DFT results

Q: What does PBEsol give for trigonal SnNb2Ba3O9 (No. 164) (+2% (10-10) biaxial strain, out-of-plane dimension fixed)?
A: The DOS within ~0.4 eV of E_F is 0.294 states/eV per atom, the E_strain is 12.32 meV/atom and the avg. in-plane stress (+ = tension) is 7.243 GPa.

Q: What does rVV10 give for trigonal NbTaSSe3 (No. 164) (8 GPa)?
A: The DOS within ~0.4 eV of E_F is 0.692 states/eV per atom, the G_H is 28.63 GPa, the Hill-averaged Young's modulus is 78.17 GPa, the elastic stiffness coefficient c11 is 191.2 GPa, the elastic stiffness coefficient c12 is 76.31 GPa and the elastic stiffness coefficient c13 is 47.82 GPa.

Task: estimate the rev-vdW-DF2 result for trigonal B2NSb (No. 156).
Answer: DOS within ~0.4 eV of E_F 0.225 states/eV per atom

Q: What does HSE06 give for Fe2Co5Ni5 (C2/m) (-1% biaxial strain in the (010) plane)?
A: The DOS within ~0.4 eV of E_F is 0.283 states/eV per atom, the spin polarization near the Fermi level is -27.74 % and the maximum local spin moment is 3.318 μB.